{"formula": "disordered RuO2 on Ru(0001) with an OH density of 3.8 nm⁻² (ruthenium native-oxide model)", "case": "reaction C3H9OSi* + H2O → C3H10OSi + OH* at a full inhibitor layer of (dimethylamino)trimethylsilane (bound by SiMe3(NMe2) + H* → SiC3H9* + C2H7N; 2.5 per nm²), 1.57 nm² supercell, gas pressure 10 Pa", "xc": "transition-state theory on optB88-vdW//r2SCAN+rVV10", "remark": "r2SCAN+rVV10 missed its lab check on layers' densities and losses; a higher saddle may lie on the way; a structure isn't fully relaxed; its electronic state is in doubt; one patch of a glass that a learned potential made", "log10 of the backward rate constant (s⁻¹) at 250 °C": 12.5}
{"formula": "a-TiO2 with 4.1 OH groups per nm² after chemisorption of Ru(PhEt)(Et-chd) at a surface O-H site to form O-Ru(PhEt)(Et-chd·H)*", "case": "reaction Ru(PhEt)(Et-chd·H)* + H2 → RuH(PhEt)(Et-chd·H)* + H* (with that H on an atom that held the fragment), 1.46 nm² supercell, gas pressure 10 Pa", "xc": "transition-state theory on HSE06-D3(BJ)//r2SCAN+rVV10", "remark": "not checked against measurements; a lower path may exist; a product has no bond to the surface, and might desorb; one patch of a glass that a learned potential made; other bonds change too; the precursor's own reaction is doubtful; with estimated vibrations", "log10 of the backward rate constant (s⁻¹) at 250 °C": 0.8}